{"compound": "SiAsS", "space_group": "P-1", "system": "two-dimensional crystal, 2 layers thick", "method": "HLE17", "conduction band minimum below the vacuum level [eV]": 4.7}